Simulation summary

Task: estimate the PET-OMat-S (machine-learned potential) result for monoclinic Ti2Rh2ZnCu [C2/m].
Answer: energy of formation -0.5 eV/atom

Task: estimate the mBEEF result for monoclinic MgZn3S3Te [Pm] (remark: doubtful: it includes the strain energy of another functional's geometry).
Answer: energy of formation -0.9 eV/atom

Task: estimate the MS0 result for triclinic Ca2AlCrF10 [P-1] (remark: doubtful: it includes the strain energy of another functional's geometry).
Answer: energy of formation -3.6 eV/atom

Q: What does optB88-vdW give for MnP-type MoAs [Pnma]?
A: The energy of formation is -0.1 eV/atom.

Task: estimate the r2SCAN result for rhombohedral Hf3Ti4CN6 [R3m].
Answer: energy of formation -1.8 eV/atom

Q: What does r2SCAN+SOC give for tetragonal Ba4Mg5La [P4/mmm] (remark: doubtful: it includes the strain energy of another functional's geometry)?
A: The energy of formation is -0.1 eV/atom.

Task: estimate the r2SCAN result for Pd4SeS7 [R3].
Answer: energy of formation -0.3 eV/atom

Task: estimate the r2SCAN+SOC result for triclinic Ta10IrPd [P-1].
Answer: energy of formation -0.2 eV/atom

Q: What does LDA give for triclinic GaAlSTeSe [P1] (remark: doubtful: it includes the strain energy of another functional's geometry)?
A: The energy of formation is -0.6 eV/atom.

Q: What does r2SCAN+D3(BJ)-ATM give for triclinic ZrS2I2 [P-1] (remark: doubtful: it includes the strain energy of another functional's geometry)?
A: The energy of formation is -1.3 eV/atom.

Q: What does LDA give for tetragonal YRh2As2 [P4/nmm] (remark: doubtful: it includes the strain energy of another functional's geometry)?
A: The energy of formation is -0.9 eV/atom.

Task: estimate the HSE06 result for orthorhombic Au3Ag2In [Pmmn] (remark: doubtful: it includes the strain energy of another functional's geometry).
Answer: energy of formation -0.1 eV/atom

Task: estimate the HSE06 result for tetragonal GdOs2Si2 [I4/mmm] (remark: doubtful: it includes the strain energy of another functional's geometry).
Answer: energy of formation -0.8 eV/atom

Q: What does PBEsol give for rhombohedral Al5PAsSb3 [R3m]?
A: The energy of formation is -0.2 eV/atom.

Q: What does r2SCAN give for tetragonal Nb5Cr4Fe [P4/mmm]?
A: The energy of formation is 0.1 eV/atom.

Task: estimate the TPSS result for Ca4GeTe5 [I4].
Answer: energy of formation -1.4 eV/atom

Task: estimate the HSE06 result for tetragonal Hf5AlPb2 [I4/mcm] (remark: doubtful: it includes the strain energy of another functional's geometry).
Answer: energy of formation -0.3 eV/atom

Q: What does r2SCAN give for tetragonal V3Rh2 [I4/mmm]?
A: The energy of formation is -0.3 eV/atom.

Q: What does HSE06 give for TiPt [P4/mmm] (remark: doubtful: it includes the strain energy of another functional's geometry)?
A: The energy of formation is -1.0 eV/atom.

Task: estimate the SOGGA11 result for triclinic Be2Si2PSbAs2 [P1] (remark: doubtful: it includes the strain energy of another functional's geometry).
Answer: energy of formation -0.2 eV/atom

Q: What does r2SCAN give for cubic Y4P3Bi [Pm-3m]?
A: The energy of formation is -1.6 eV/atom.

Task: estimate the LDA result for monoclinic NbSn2PtTe4Se4 [P2/m] (remark: doubtful: it includes the strain energy of another functional's geometry).
Answer: energy of formation -0.3 eV/atom

Q: What does PBEsol give for triclinic Ag4Hg2Ge2TeS3Se4 [P1]?
A: The energy of formation is -0.2 eV/atom.

Task: estimate the PBEsol result for PdAuSn4 [P4/mmm].
Answer: energy of formation -0.3 eV/atom

Task: estimate the LDA result for tetragonal Ga2GeTe [I-42d] (remark: doubtful: it includes the strain energy of another functional's geometry).
Answer: energy of formation -0.1 eV/atom

Task: estimate the HSE06 result for tetragonal Nb2IrSi2 [P4/mbm] (remark: doubtful: it includes the strain energy of another functional's geometry).
Answer: energy of formation -0.8 eV/atom

Task: estimate the r2SCAN result for monoclinic CuSnSbSe3 [P21/m] (remark: doubtful: it includes the strain energy of another functional's geometry).
Answer: energy of formation -0.2 eV/atom

Task: estimate the PBEsol result for trigonal BaRhBiO6 [P312].
Answer: energy of formation -1.3 eV/atom

Task: estimate the r2SCAN result for rhombohedral CoNiCu3 [R3m].
Answer: energy of formation 0.1 eV/atom

Q: What does HSE06 give for monoclinic Ba3NiRu2Ir3Sb4As2 [C2] (remark: doubtful: it includes the strain energy of another functional's geometry)?
A: The energy of formation is -0.6 eV/atom.

Q: What does SevenNet-l3i5 (machine-learned potential) give for K3Ba6Bi2SbO3 [C2/m]?
A: The energy of formation is -1.4 eV/atom.

Task: estimate the PET-OMat-S (machine-learned potential) result for CuAgCr2Sn2Se8 [Imm2].
Answer: energy of formation -0.4 eV/atom